Simulation summary

compound & symmetry & case & theory & result \\
\hline
Co2PF & #160 & - & LDA & largest local magnetic moment (spin contribution) 1.733 μB \\
K2Ni6O7 & #136 & - & PBE+U & net magnetic moment μ 0.00 μ_B/atom \\
rutile IrO2 & - & uniaxially strained by +2% along [001], zero transverse strain & r2SCAN & density of states within about 0.2 eV of the Fermi energy 0.486 states/eV per atom; elastic strain energy 8.702 meV atom⁻¹; σ_uniaxial (tensile > 0) 12.91 GPa \\
Cu2CdSnO4 & #99 & - & rVV10 & formation energy -0.79 eV/atom \\